Task: estimate the RPBE result for Mo at the (20-21)[1-210] symmetric tilt grain boundary in hcp Ru (1.39 solute atoms per nm²) (remark: the same calculation in r2SCAN missed its lab check).
Answer: energy change on moving the solute from its most stable bulk Ru site to the most stable segregation site (negative if bound) -0.19 eV